Calculated properties

r2SCAN meta-GGA gives manganese substituting for aluminum in Ga<sub>3</sub>AlP<sub>4</sub> in No. 215 (chemically ordered alloy) a distance from the Mn atom to its nearest neighbour, P (charge +1) of 2.32 Å, a displacement of the Mn atom from the lattice site (charge +1) of 0.05 Å, a distance from the Mn atom to its nearest neighbour, P (charge 0) of 2.36 Å, a displacement of the Mn atom from the lattice site (charge 0) of 0.00 Å, a distance from the Mn atom to its nearest neighbour, P (charge -1) of 2.40 Å and a displacement of the Mn atom from the lattice site (charge -1) of 0.00 Å. HSE06 hybrid DFT predicts that a manganese interstitial defect in cubic AlP has a distance from the Mn atom to its nearest neighbour, P (charge +2) of 2.40 Å, a distance from the Mn atom to its nearest neighbour, P (charge +1) of 2.36 Å and a distance from the Mn atom to its nearest neighbour, P (charge 0) of 2.35 Å.